{"compound": "tBuCOOH adsorbed on hydroxylated monoclinic ZrO2(-111), with 4.5 bridging OH per nm²", "system": "molecular adsorbate, areal density 0.75 nm⁻²", "method": "RPBE-D3//r2SCAN+rVV10", "remark": "not checked against measurements; at best metastable, as a reacted form is lower in r2SCAN+rVV10", "E_ads (negative for stable adsorption) [eV]": -1.16}
{"compound": "AlHCl2 adsorbed on Al-terminated γ-TiAl(110)", "method": "optB88-vdW//rev-vdW-DF2", "remark": "the same calculation in rev-vdW-DF2 missed its lab check", "adsorption energy (negative values indicate binding) [eV]": -1.93, "formation energy relative to Al(s), HCl(g) and H2(g) [eV]": -3.84}
{"compound": "RuCp2 adsorbed on fluorinated bixbyite Y2O3(111), with 3.1 bridging F per nm²", "system": "molecular adsorbate, areal density 0.52 nm⁻²", "method": "ωB97M-V//r2SCAN+rVV10", "remark": "not checked against measurements", "E_ads (negative for stable adsorption) [eV]": -1.21}
{"compound": "tBuOH adsorbed on hydroxylated monoclinic HfO2(-111), with 2.3 terminal OH and 2.3 bridging OH per nm²", "system": "molecular adsorbate, areal density 0.76 nm⁻²", "method": "rev-vdW-DF2//r2SCAN+rVV10", "remark": "not checked against measurements", "E_ads (negative for stable adsorption) [eV]": -1.23}
{"compound": "N2O on clean Pt(111)", "system": "molecular adsorbate, areal density 0.94 nm⁻²", "method": "r2SCAN+rVV10", "remark": "this method missed its lab check; at best metastable, as a reacted form is lower in r2SCAN+rVV10", "E_ads (negative for stable adsorption) [eV]": -0.29}
{"compound": "H2S adsorbed on dried amorphous SiO2, with strained, exposed Si and 1.4 free OH per nm²", "system": "coverage 0.69 per nm², intact", "method": "RPA@PBEsol//r2SCAN+rVV10", "remark": "the same calculation in CCSD(T)-corrected RPA+rSE missed its lab check; one small patch, and a learned potential made the glass; the surface is metastable, as it has a lower form", "E_ads (negative for stable adsorption) [eV]": -0.36}
{"compound": "MeNH2 adsorbed on Si(111), with one H on each top Si atom", "system": "coverage 0.87 per nm², intact", "method": "CCSD(T)-corrected RPA+rSE//r2SCAN+rVV10", "remark": "not checked against measurements", "E_ads (negative for stable adsorption) [eV]": -0.21}
{"compound": "CH2NH* on Ir(111)", "method": "optB88-vdW//rev-vdW-DF2", "remark": "the same calculation in rev-vdW-DF2 missed its lab check", "adsorption energy (negative values indicate binding) [eV]": -1.81, "formation energy (gas-phase references: CH4, NH3, H2) [eV]": 0.54}
{"compound": "CH3CCH adsorbate on the Hf/N-terminated HfN(100) facet", "method": "r2SCAN+rVV10//rev-vdW-DF2", "remark": "the same calculation in rev-vdW-DF2 missed its lab check; the program warned about an electronic state", "adsorption energy (negative values indicate binding) [eV]": -2.10, "E_form using CH4 gas and H2 gas as references [eV]": 3.21}
{"compound": "N2H4 on Mo(110) precovered with 1.1 ethylbenzene molecules per nm²", "system": "1.75 nm² cell, PhEt: ethylbenzene", "method": "optB88-vdW//rev-vdW-DF2", "remark": "the same calculation in rev-vdW-DF2 missed its lab check on clean surfaces", "adsorption energy (negative values indicate binding) [eV]": -1.53}
{"compound": "Ni(dmap)2 adsorbed on Ni(111)", "system": "dmap: 1-dimethylamino-2-propoxide", "method": "r2SCAN+rVV10//rev-vdW-DF2", "remark": "the same calculation in rev-vdW-DF2 missed its lab check", "adsorption energy (negative values indicate binding) [eV]": -2.98, "energy of formation from Ni(s), CH4(g), H2O(g), NH3(g) and H2(g) [eV]": 7.85}
{"compound": "ZrCp(NMe2)3 adsorbed on bare AlN(10-10)", "system": "molecular adsorbate, areal density 0.59 nm⁻²", "method": "ωB97M-V//r2SCAN+rVV10", "remark": "not checked against measurements; partly dissociated, with a bond stretched by over 18%; at best metastable, as a reacted form is lower in r2SCAN+rVV10", "E_ads (negative for stable adsorption) [eV]": -4.76}
{"compound": "MoOCl4 adsorbed at the bare (110) facet of RuO2", "system": "molecular adsorbate, areal density 0.85 nm⁻²", "method": "vdW-DF2", "remark": "the same calculation in r2SCAN+rVV10 missed its lab check; at best metastable, as a reacted form is lower in r2SCAN+rVV10", "E_ads (negative for stable adsorption) [eV]": -1.95}
{"compound": "CO2* on Ru(10-11)", "method": "RPBE//rev-vdW-DF2", "remark": "the same calculation in rev-vdW-DF2 missed its lab check", "adsorption energy (negative values indicate binding) [eV]": 0.15, "formation energy (gas-phase references: H2O, CH4, H2) [eV]": 2.17}
{"compound": "SiMe3(NMe2) adsorbed on fluorinated α-Al2O3(0001), with 15.3 bridging F per nm²", "system": "molecular adsorbate, areal density 0.73 nm⁻²", "method": "RPA@PBEsol//r2SCAN+rVV10", "remark": "not checked against measurements", "E_ads (negative for stable adsorption) [eV]": -0.30}
{"compound": "RuO4 on 1 ML OH-capped 4H-SiC(0001) (one OH atop each top Si)", "system": "molecular adsorbate, areal density 1.02 nm⁻²", "method": "HSE06-D3//r2SCAN+rVV10", "remark": "not checked against measurements; the gap nearly closes, so it's sensitive to the cell and method; an idealized termination", "E_ads (negative for stable adsorption) [eV]": -0.41}